ordered PtS$_{0.75}$Se$_{0.75}$Te$_{0.5}$ in P1, vanadium-on-platinum substitution (next to 5 S and 1 Se), 1 out of 8 by PBEsol (remark: doubtful: it includes the strain energy of another functional's geometry) → substitutional energy -0.74 eV
La8PtPd5 in I-4, Au substituting for Pd (site 1 of 2), 1 in 10 by PBEsol → substitutional energy 0.09 eV
c-zirconium(IV) nitride in I-43d, Mn$_\text{Zr}$ defect, 1 out of 12 by PET-OMat-S (machine-learned potential) → substitutional energy 4.59 eV
C7 Ge1 Si8 in Pmm2, B$_\text{C}$ defect (site 2 of 5), 1 out of 14 by LDA (remark: doubtful: it includes the strain energy of another functional's geometry) → substitutional energy 0.27 eV
Al5 Co1 in I4/mcm, Fe$_\text{Co}$ defect, 1 out of 4 by HSE06 (remark: doubtful: it includes the strain energy of another functional's geometry) → substitutional energy 1.29 eV
Ga2 Ti5 Zn1 in C2/m, Au$_\text{Zn}$ defect, 1 out of 4 by HSE06 → substitutional energy -0.58 eV
PtSi2 in Pnnm, Bi substituting for Si, 1 in 16 by LDA (remark: doubtful: it includes the strain energy of another functional's geometry) → substitutional energy 1.12 eV
Co3 Si1 in P6$_{3}$/mmc, Ir$_\text{Si}$ defect, 1 out of 6 by r2SCAN+SOC → substitutional energy 1.71 eV
AgTl3Te2 in P21/c, Hg substituting for Tl (12-fold site), 1 in 12 by PBEsol → substitutional energy 0.74 eV
As1 Pt1 Y1 in P6$_{3}$/mmc, Hf$_\text{Y}$ defect (site 1 of 2), 1 out of 12 by r2SCAN+SOC (remark: doubtful: it includes the strain energy of another functional's geometry) → substitutional energy 2.02 eV
TiCuSn4 in P4/mcc, Zr substituting for Ti, 1 in 4 by PBEsol → substitutional energy 0.03 eV
PtNi2Si3 in R3m, Al substituting for Si (site 1 of 3), 1 in 12 by LDA (remark: doubtful: it includes the strain energy of another functional's geometry) → substitutional energy -0.48 eV